Computed values

At the rev-vdW-DF2 level, ZnHgSeTe in #156 ((001) in-plane biaxial strain of +3%, no out-of-plane cell relaxation) shows an average in-plane stress (tensile positive) of 2.489 GPa.
At the DFT-PBEsol level, LaLu3O6 in #31 ((100) biaxial strain, ε = +2%) shows a minimum optical phonon frequency ω_min at the Γ point (imaginary modes negative) of 45.52 cm^-1, an average ε_∞ of 5.004 and a polarization-averaged long-wavelength refractive index of 2.237.
According to DFT-HSE06, InGa2AlSbAs3 in Amm2 has an electron band mass of 0.06 mₑ.
At the PET-MAD-S 1.6 (machine-learned potential) level, Na2HfBrI5 in #107 shows a formation energy of -1.39 eV atom⁻¹.
At the DFT-PBEsol level, Rb6Au2IBr3 in #5 shows an ε(0) of 5.8.
At the vdW-DF2 level, CrMo3Ru2 in #166 (remark: doubtful) shows a density of states within about 0.2 eV of the Fermi energy of 0.801 states/eV per atom.
According to rVV10, Ge2Bi2S2Te3 in #160 has a formation energy of -0.21 eV atom⁻¹.
According to PET-OMat-S+D3(BJ) (machine-learned potential), VNO5 in #129 (remark: without LO-TO splitting) has a highest optical phonon frequency at Γ of 998 cm^-1.
At the HISS level, D022-MgAl3 in I4/mmm shows a V/N of 17.5 Å3/atom.
At the r2SCAN+SOC level, Cr5Al in #123 (remark: doubtful) shows a net spin moment of 0.49 μB per atom.
According to DFT-r2SCAN, LuCuSnS3 in #11 has a bulk elastic modulus of 46 GPa.
At the DD-r2SCANH level, NaAg2ScCl6 in R-3 (-2% uniaxial strain along [1-100]) shows a calculated VBM–CBM gap of 5.96 eV.
According to PET-MAD-S 1.6 (machine-learned potential), KAgNaIrH6 in #216 has a V/N of 11.3 Å3/atom.
According to MACE-MPA-0 (machine-learned potential), Nb8Pd in #139 has a bulk elastic modulus of 178 GPa.
At the WC level, MgTaRh2 in #225 shows a density of states within about 0.2 eV of the Fermi energy of 0.767 states/eV per atom and an average electron speed at the Fermi level of 3.083 10⁵ m/s.
According to mBEEF, ErPdCu4 in F-43m has a net spin moment of 0.44 μB per atom.
According to DFT-HSE06, Hg2Zn4S5Se in R3m (-1% biaxial strain in the (0001) plane) has a calculated VBM–CBM gap of 1.51 eV.
At the DFT-PBEsol level, HfZr3Nb4N4 in #107 shows a C33 of 399.2 GPa, a C44 of 97.63 GPa, a Voigt-Reuss-Hill Poisson ratio ν_VRH of 0.294, an isotropic aggregate V_P of 6.402 km/s, a transverse sound velocity v_t of the polycrystalline aggregate of 3.456 km/s and a Debye temperature derived from elastic moduli of 476.0 K.
According to DFT (LDA), Cs2GeCl4Br2 in #139 (remark: without LO-TO splitting) has a highest optical phonon frequency at Γ of 290 cm^-1.
According to DFT-HSE06, Cu2AlGaCl8 in #5 has a formation energy of -1.23 eV atom⁻¹.
According to DFT-HSE06, ordered In0.5Ga0.5Se in #2 has a V/N of 28.6 Å3/atom.
According to DFT-PBEsol, HfGe2 in #70 has a density of states within about 0.2 eV of the Fermi energy of 0.321 states/eV per atom.
According to MACE-MPA-0 (machine-learned potential), Na2TiSe3 in Imm2 has a bulk elastic modulus of 25 GPa.
According to DFT-r2SCAN, Sc2TiC2 in #15 has a calculated VBM–CBM gap of 0.00 eV.
At the mBEEF level, AgCd2AlO4 in I-42m shows a formation energy of -1.65 eV atom⁻¹.
At the mTASK level, PtCuPS2 in #36 (remark: doubtful) shows an electron band mass of 1.16 mₑ.
According to DFT-PBEsol, Ra4As3PH4 in #160 has a transverse sound velocity v_t of the polycrystalline aggregate of 1.622 km/s and a Debye temperature derived from elastic moduli of 179.4 K.
At the HSEsol level, InGa5P6 in #115 (using the InGa5As6 cell parameters) shows a calculated direct band gap of 1.379 eV.
At the DFT-PBEsol level, Mg2Si2As3P in #5 shows a formation energy of -0.32 eV atom⁻¹.
At the DFT-r2SCAN level, InAl2As2Bi in #6 shows a ⟨d⟩ from the Bi site to its 4 NNs of 2.769 Å.
According to DFT-HSE06, BiAlF6 in #148 has a unit cell dimension a of 5.535 Å, a c-axis length of 14.09 Å, a D_calc of 4.664 g/cm3, a mean nearest-neighbour (NN) spacing of 1.868 Å, a shortest bond length from Bi to its first coordination sphere of 2.269 Å and a longest Bi bond length in the first coordination shell of 2.269 Å.
At the DFT-r2SCAN level, YRu2Ga2C in #123 (using the YFe2Ga2C cell parameters) shows a density of states within about 0.2 eV of the Fermi energy of 0.457 states/eV per atom.